* diffusion of the pair of substitutional Pd and a vacancy on Ni sites along the Σ3 (111)[1-10] symmetric tilt grain boundary in CsCl-type NiAl: RPBE (remark: not checked against measurements) defect formation energy at the boundary minus that of the same defect in bulk NiAl -0.39 eV